r2SCAN shifted to the HSE06 gap run on Li₆TlNbO₆ [R-3m] finished: direct-transition absorption onset at α = 1 × 10⁴ cm⁻¹ = 4.73 eV, computed absorption onset relative to the band gap = 0.15 eV, direct-transition absorption onset at α = 10 × 10⁴ cm⁻¹ = 4.92 eV, 589 nm absorption coefficient due to k-conserving transitions = 0.00 per μm, ideal solar cell efficiency for a 0.5 μm thick absorber with direct absorption only = 0.0 %
r²SCAN run on Mn₈Ga₄CN₃ [P-3m1] finished: minimum Mn–C interatomic distance = 2.01 Å, minimum Mn–N interatomic distance = 2.03 Å, minimum Mn–Ga interatomic distance = 2.62 Å